First-principles data

| Compound | Case | Theory | Remark | Result |
|---|---|---|---|---|
| a free-standing (100) film of 6 cation layers cut from monoclinic (P21/c) ZrO2 | with 4 H2O taken up on each face per 28 Å² cell | r2SCAN+rVV10 | not checked against measurements; some molecules are loosely bound and turn easily; sensitive to the arrangement of H | layer-resolved ECoN, cation layer 1 from the higher-E_vac surface 6.8; layer-resolved ECoN, cation layer 2 from the higher-E_vac surface 6.8; layer-resolved ECoN, cation layer 3 from the higher-E_vac surface 6.7; layer-resolved ECoN, cation layer 4 from the higher-E_vac surface 6.7; layer-resolved ECoN, cation layer 5 from the higher-E_vac surface 6.8; layer-resolved ECoN, cation layer 6 from the higher-E_vac surface 6.8 |
| slab model of the antipolar orthorhombic Pbca HfO₂ (201) surface (free-standing, 5 cation layers) | hkl relative to a 10.0 Å × 5.2 Å × 5.0 Å cell, unpassivated | r2SCAN+rVV10 | not checked against measurements; it may have no barrier to the lower form; only metastable | layer-resolved ECoN, cation layer 1 from the higher-E_vac surface 5.3; layer-resolved ECoN, cation layer 2 from the higher-E_vac surface 6.4; layer-resolved ECoN, cation layer 3 from the higher-E_vac surface 6.8; layer-resolved ECoN, cation layer 4 from the higher-E_vac surface 6.5; layer-resolved ECoN, cation layer 5 from the higher-E_vac surface 4.9 |